Computed values

1. rhombohedral CsO6Te2 [R-3m]: r2SCAN + SOC valence spin splitting 0.00 meV, valence spin splitting coefficient α 0.00 eV Å, conduction spin splitting 0.00 meV, conduction spin splitting coefficient α 0.00 eV Å
2. orthorhombic CaMg3 [Cmcm]: DFT (r2SCAN) resistivity times mean free path along worst axis 16.6 ×10⁻¹⁶ Ω m²
3. tetragonal Au3PbPd4 [I4/mmm]: DFT (r2SCAN) permittivity at 633 nm (ε1) -5.8, permittivity at 633 nm (ε2) 19
4. monoclinic PtSe5Y6 [C2/m]: DFT (r2SCAN) permittivity at 633 nm (ε1) -1.0, permittivity at 633 nm (ε2) 8.0
5. monoclinic CdH2O8Se2 [P21/c]: hybrid DFT (HSE06) computed least direct gap 4.92 eV, computed band gap with spin-orbit coupling 4.90 eV
6. orthorhombic NbRh5Sc2 [Pbam]: DFT (r2SCAN) volume 15.6 Å³ per atom
7. cubic Fe2HfTa [Fm-3m]: DFT (r2SCAN) states at the Fermi level per eV per atom of its element (Hf 5d) 0.45, states at the Fermi level per eV per atom of its element (Ta 5d) 0.54, states at the Fermi level per eV per atom of its element (Fe 3d) 0.47
8. monoclinic BiBr6Gd [C2]: r2SCAN+rVV10 hole mass (at 2° from the normal to the bc plane) 1.4 m_e, hole mass (at 2° from c) 2.5 m_e, hole mass (along b) 3.1 m_e